Task: estimate the transition-state theory on rev-vdW-DF2//r2SCAN+rVV10 result for tetrakis(dimethylamido)hafnium adsorbed on a full inhibitor layer of butylamine (bound by BuNH2 → C4H10N* + ½ H2; 6.1 per nm²) on W(110) (clean surface) (1.48 nm² surface unit cell, gas-phase pressure of 10 Pa) (remark: not checked against measurements; with estimated vibrations).
Answer: log10 θ_eq of the intact molecule at 250 °C, neglecting reactions -11.2

Task: estimate the transition-state theory on r2SCAN+rVV10 result for butanethiol adsorbed on alpha-cristobalite SiO2(101) with a surface Cl concentration of 4.9 atoms nm⁻² (1.63 nm² surface unit cell, gas-phase pressure of 10 Pa) (remark: not checked against measurements).
Answer: log10 θ_eq of the intact molecule at 250 °C, neglecting reactions -9.5

Q: What does transition-state theory on optB88-vdW//r2SCAN+rVV10 give for H2O adsorbed on a full inhibitor layer of butanal (bound by butanal → C4H7O* + ½ H2; 3.8 per nm²) on Ru(0001) (clean surface) (1.57 nm² surface unit cell, gas-phase pressure of 10 Pa) (remark: r2SCAN+rVV10 missed its lab check on layers' densities and losses; includes a rearrangement of the surface)?
A: The log10 θ_eq of the intact molecule at 250 °C, neglecting reactions is -9.7.

Q: What does transition-state theory on r2SCAN+rVV10 give for WF6 adsorbed on a full inhibitor layer of acetylacetone (enol) (bound by Hacac + NH2* → C5H7O2* + NH3; 3.4 per nm²), less one molecule per cell, on amorphous Si3N4 with 4.3 NH2 and 4.3 NH per nm² (1.16 nm² cell, gas at 10 Pa) (remark: not checked against measurements; one patch of a glass that a learned potential made; the slab has a lower form; with estimated vibrations)?
A: The log10 θ_eq of the intact molecule at 400 °C, neglecting reactions is -8.9.